1. tetragonal MgZnS2 [I-42d]: DD-r2SCANH computed bandgap 4.78 eV